First-principles data

N occupying the oxygen site in underdense a-InGaZnO4 (ρ = 5.24 g cm⁻³), O site, d(O–Ga) = 1.86, 1.90 Å and d(O–Zn) = 2.03, 2.27 Å in the pristine structure by HSE06 hybrid DFT (remark: a learned potential made the glass; not checked against measurements, and a related check on crystals missed; a single hole may be bound too weakly; one site in one model; includes a lasting rearrangement of the glass) -> donor ionization energy (+/0) 1.54 eV, E(+/0) - E_VBM 0.94 eV